DFT results

PBEsol on HSE06 geometries gives In at a substitutional site next to N at a substitutional site (InGe–NGe) in Ge (at the measured lattice, charge -1, spin 1/2, about C3v symmetry, nucleus: N with 3 Ge at 2.05 to 2.06 Å and 1 In at 2.32 Å, part of the defect, 2.05 Å from the atom with the most spin) (remark: the cell is far too small for this state; sensitive to the k-mesh) a ¹⁴N isotropic hyperfine coupling constant of 92.5 MHz, a ¹⁴N dipolar HFCC A_dip (A∥ = A_iso + 2A_dip) of 0.33 MHz, a C_Q(¹⁴N) of -1.54 MHz and an integrated spin magnetization in the atom's Voronoi volume of 0.046 electrons.
LAK on r2SCAN geometries gives a Ga atom (bonded to 4 O; 3.86 Å from the defect) at an O vacancy (charge 0; the missing O was bonded to 2 Ga and 1 Zn; nearest metals Ga at 1.5 Å, Ga at 1.5 Å, Zn at 2.3 Å, Ga at 2.9 Å and Ga at 3.3 Å) in amorphous Ga-Zn oxide (Ga:Zn = 2:1) (remark: such values missed their lab check; a learned potential made the glass) a ⁷¹Ga C_Q of 15.4 MHz.